Within LAK with a full core hole on r²SCAN geometries, an O atom (neighbours Ga at 1.86 Å (which has 4 O), Ga at 1.91 Å (5 O), Zn at 2.00 Å (4 O)) in amorphous InGaZnO4 generated with a cooling rate of 3 K/ps (defect-free, quenched sample 3, 1 eV broadening, energy scale calibrated to ZnO's measured peak) (remark: such values missed their lab check; a learned potential made the glass) is found to have an onset of the O K-edge absorption (where the cross-section reaches 0.25 Mb) of 532.43 eV, a centroid of the O K-edge absorption (over 528 to 548 eV) of 538.64 eV, a peak energy of the O K-edge absorption (1st of 3 peaks) of 534.8 eV, a peak energy of the O K-edge absorption (2nd of 3 peaks) of 538.6 eV and a peak energy of the O K-edge absorption (3rd of 3 peaks) of 540.5 eV. Within r²SCAN with half a core hole, an O atom (neighbours In at 2.13 Å (which has 6 O), In at 2.25 Å (5 O), In at 2.28 Å (6 O), In at 2.30 Å (6 O)) in a-In–Ga–Zn–O with cation ratio In:Ga:Zn = 5:1:3 (defect-free, quenched sample 2, 1 eV broadening, energy scale calibrated to ZnO's measured peak) (remark: such values missed their lab check; a learned potential made the glass) is found to have an onset of the O K-edge absorption (where the cross-section reaches 0.25 Mb) of 530.97 eV, a centroid of the O K-edge absorption (over 528 to 548 eV) of 538.43 eV, a peak energy of the O K-edge absorption (1st of 3 peaks) of 532.9 eV, a peak energy of the O K-edge absorption (2nd of 3 peaks) of 539.3 eV and a peak energy of the O K-edge absorption (3rd of 3 peaks) of 545.0 eV. Within r²SCAN with a full core hole, an O atom (neighbours In at 2.05 Å (which has 5 O), In at 2.11 Å (5 O), In at 2.14 Å (4 O); 3.02 Å from the defect) at an O vacancy (charge 0; the missing O was bonded to 1 In and 2 Ga; nearest metals In at 1.6 Å, Ga at 1.7 Å, Ga at 2.9 Å, In at 3.1 Å and Zn at 3.4 Å) in a-In–Ga–Zn–O with cation ratio In:Ga:Zn = 1:2:1 (1 eV broadening, energy scale calibrated to ZnO's measured peak) (remark: such values missed their lab check; a learned potential made the glass; includes a lasting rearrangement of the glass) is found to have an onset of the O K-edge absorption (where the cross-section reaches 0.25 Mb) of 530.92 eV, a centroid of the O K-edge absorption (over 528 to 548 eV) of 538.47 eV, a peak energy of the O K-edge absorption (1st of 4 peaks) of 532.1 eV, a peak energy of the O K-edge absorption (2nd of 4 peaks) of 534.1 eV, a peak energy of the O K-edge absorption (3rd of 4 peaks) of 538.0 eV and a peak energy of the O K-edge absorption (4th of 4 peaks) of 539.7 eV. An O atom (neighbours Zn at 1.94 Å (which has 4 O), In at 2.07 Å (5 O), In at 2.19 Å (6 O), Ga at 2.32 Å (5 O)) in amorphous In-Ga-Zn oxide (In:Ga:Zn = 2:1:1) (defect-free, quenched sample 1, 1 eV broadening, energy scale calibrated to ZnO's measured peak) was studied in LAK with a full core hole on r²SCAN geometries (remark: such values missed their lab check; a learned potential made the glass), where its onset of the O K-edge absorption (where the cross-section reaches 0.25 Mb) equals 531.67 eV, its centroid of the O K-edge absorption (over 528 to 548 eV) equals 538.41 eV, its peak energy of the O K-edge absorption (1st of 3 peaks) equals 533.9 eV, its peak energy of the O K-edge absorption (2nd of 3 peaks) equals 537.8 eV and its peak energy of the O K-edge absorption (3rd of 3 peaks) equals 540.5 eV. Within LAK with a full core hole on r²SCAN geometries, an O atom (neighbours Ga at 1.85 Å (which has 4 O), In at 2.16 Å (6 O), In at 2.16 Å (5 O); 2.09 Å from the defect) at an O vacancy (charge +2; the missing O was bonded to 2 In and 1 Ga; nearest metals In at 2.1 Å, In at 2.2 Å, Ga at 2.2 Å, In at 3.2 Å and In at 3.9 Å) in a-In–Ga–Zn–O with cation ratio In:Ga:Zn = 4:1:1 (1 eV broadening, energy scale calibrated to ZnO's measured peak) (remark: such values missed their lab check; a learned potential made the glass) is found to have an onset of the O K-edge absorption (where the cross-section reaches 0.25 Mb) of 531.80 eV, a centroid of the O K-edge absorption (over 528 to 548 eV) of 538.11 eV, a peak energy of the O K-edge absorption (1st of 5 peaks) of 533.5 eV, a peak energy of the O K-edge absorption (2nd of 5 peaks) of 536.0 eV, a peak energy of the O K-edge absorption (3rd of 5 peaks) of 538.2 eV and a peak energy of the O K-edge absorption (4th of 5 peaks) of 543.2 eV. An O atom (neighbours In at 2.07 Å (which has 5 O), In at 2.14 Å (5 O), In at 2.18 Å (5 O), In at 2.33 Å (6 O)) in amorphous In2O3 (defect-free, quenched sample 4, 1 eV broadening, energy scale calibrated to ZnO's measured peak) was studied in r²SCAN with a full core hole (remark: such values missed their lab check; a learned potential made the glass), where its onset of the O K-edge absorption (where the cross-section reaches 0.25 Mb) equals 531.73 eV, its centroid of the O K-edge absorption (over 528 to 548 eV) equals 538.26 eV, its peak energy of the O K-edge absorption (1st of 2 peaks) equals 533.3 eV and its peak energy of the O K-edge absorption (2nd of 2 peaks) equals 537.9 eV. Within LAK with a full core hole on r²SCAN geometries, the O atom (of those within 4 Å) whose 1s level changes most at an O vacancy (charge 0) in a-In–Ga–Zn–O with cation ratio In:Ga:Zn = 2:1:2 (remark: such values missed their lab check; a learned potential made the glass; some sites may ionize in a larger cell) is found to have an onset of the O K-edge absorption (where the cross-section reaches 0.25 Mb, with 1 eV broadening, calibrated to ZnO's measured peak, mean over 16 sites) of 531.81 eV, an onset of the O K-edge absorption (where the cross-section reaches 0.25 Mb, with 1 eV broadening, calibrated to ZnO's measured peak, lowest of 16 sites) of 530.98 eV, an onset of the O K-edge absorption (where the cross-section reaches 0.25 Mb, with 1 eV broadening, calibrated to ZnO's measured peak, highest of 16 sites) of 532.43 eV, a scatter (1σ) of the onset of the O K-edge absorption (over 16 sites) of 0.54 eV, an onset of the O K-edge absorption (where the cross-section reaches 0.25 Mb, with 1 eV broadening, calibrated to ZnO's measured peak, mean over the 4 sites where it's bonded to 2 Ga and 1 Zn) of 532.38 eV and an onset of the O K-edge absorption (where the cross-section reaches 0.25 Mb, with 1 eV broadening, calibrated to ZnO's measured peak, mean over the 4 sites where it's bonded to 2 In and 2 Zn) of 531.50 eV. An O atom (neighbours Zn at 1.98 Å (which has 4 O), In at 2.16 Å (5 O), In at 2.17 Å (6 O), In at 2.59 Å (5 O)) in a-In–Ga–Zn–O with cation ratio In:Ga:Zn = 3:1:2 (defect-free, quenched sample 2, 1 eV broadening, energy scale calibrated to ZnO's measured peak) was studied in LAK with a full core hole on r²SCAN geometries (remark: such values missed their lab check; a learned potential made the glass), where its onset of the O K-edge absorption (where the cross-section reaches 0.25 Mb) equals 531.09 eV, its centroid of the O K-edge absorption (over 528 to 548 eV) equals 538.42 eV, its peak energy of the O K-edge absorption (1st of 2 peaks) equals 536.9 eV and its peak energy of the O K-edge absorption (2nd of 2 peaks) equals 545.8 eV. An O atom (neighbours Ga at 1.86 Å (which has 4 O), Ga at 1.90 Å (4 O), In at 2.14 Å (6 O)) in amorphous oxide of In and Ga in the atomic ratio 3:1 (defect-free, quenched sample 1, 1 eV broadening, energy scale calibrated to ZnO's measured peak) was studied in r²SCAN with half a core hole (remark: such values missed their lab check; a learned potential made the glass), where its onset of the O K-edge absorption (where the cross-section reaches 0.25 Mb) equals 532.60 eV, its centroid of the O K-edge absorption (over 528 to 548 eV) equals 538.84 eV, its peak energy of the O K-edge absorption (1st of 2 peaks) equals 535.4 eV and its peak energy of the O K-edge absorption (2nd of 2 peaks) equals 539.2 eV. Within LAK with a full core hole on r²SCAN geometries, an O atom (neighbours Zn at 1.91 Å (which has 4 O), Zn at 1.91 Å (4 O), In at 2.04 Å (5 O)) in a-In–Ga–Zn–O with cation ratio In:Ga:Zn = 5:1:6 (defect-free, quenched sample 3, 1 eV broadening, energy scale calibrated to ZnO's measured peak) (remark: such values missed their lab check; a learned potential made the glass) is found to have an onset of the O K-edge absorption (where the cross-section reaches 0.25 Mb) of 531.50 eV, a centroid of the O K-edge absorption (over 528 to 548 eV) of 538.37 eV, a peak energy of the O K-edge absorption (1st of 2 peaks) of 533.7 eV and a peak energy of the O K-edge absorption (2nd of 2 peaks) of 544.5 eV.